InLa2Si [Amm2, no. 38] by BEEF-vdW → volume 30 Å³/atom
InSbGeTe4 [R3m, no. 160], -1% biaxial strain in the (0001) plane by rVV10 (remark: without LO-TO splitting) → highest zone-center phonon 160 cm-1
La2GaSi2Ge [P-6m2] by PBEsol → formation energy -0.7 eV/atom
MgZn4HgO6 [C2] by r2SCAN → electron effective mass 0.20 m_e
Sn2AuInNi2 [P-4m2, no. 115] by HSE06 → density of states within about 0.2 eV of the Fermi level 0.389 states/eV per atom, shear modulus (Hill average) 31.29 GPa, Young's modulus (Hill average) 85.46 GPa, elastic constant C11 155.6 GPa, elastic constant C12 81.46 GPa, elastic constant C13 78.97 GPa
rocksalt MgSe by HSE03 → calculated smallest direct gap 3.366 eV [expt.: MgSe (zincblende, F-43m): band gap 4.0 eV]
AuNbZr2 [P4/mmm, no. 123] by PBEsol → volume 19 Å³/atom
Ga5AlN6 [Cmmm] by r²SCAN+D3(BJ)-ATM → formation energy -0.4 eV/atom
Sn2AuNi2 [P3m1, no. 156] by HSE06 → calculated band gap 0.0 eV
Ag2SrP4 [I4/mmm, no. 139] by PBEsol (remark: without LO-TO splitting) → highest zone-center phonon 486 cm-1
Rh6Li3SiGe2 [Immm, no. 71] by PET-MAD-S 1.6 (machine-learned potential) → shear modulus (Hill average) 103.7 GPa, Young's modulus (Hill average) 258.9 GPa, highest zone-centre vibration of the computed cell 486.4 cm⁻¹, energy of mixing from LiRh2Ge and LiRh2Si in the Fm-3m structure 1.746 meV/atom, Poisson's ratio (Hill average) 0.248, longitudinal speed of sound in a polycrystal 5.826 km/s
Al4N2PAs [Pmm2] by r2SCAN → density 3.303 g/cm³, mean distance to the nearest neighbour 2.074 Å, lattice constant a 3.494 Å, lattice constant b 7.038 Å, lattice constant c 4.944 Å, mean distance from the Al site to its first shell of neighbours 2.129 Å
RhLa2Ca2 [P4/mmm, no. 123] by HSE06 → density of states within about 0.2 eV of the Fermi level 0.753 states/eV per atom
CoNbGe [P4/nmm, no. 129] by PBEsol → bulk modulus 212 GPa
NbAsP [C2/m, no. 12] by SevenNet-0 (machine-learned potential) (remark: without LO-TO splitting) → highest zone-center phonon 286 cm-1
LaBN2 [R-3m, no. 166], -1.5% biaxial strain in the (10-10) plane by r2SCAN → calculated smallest direct gap 3.596 eV